| Formula | Space group | Case | Theory | Mean outward shift of the defect site's first shell of neighbours [Å] | Largest shift of a host atom [Å] |
|---|---|---|---|---|---|
| SnCSi6 | R3m, No. 160 | neutral V_C, 32-atom host supercell | DFT-PBE | 0.429 | 1.663 |
| SiGe | P1, No. 1 | neutral V_Si (site 4 of 5), 30-atom host supercell | DFT-r2SCAN | -0.227 | 0.366 |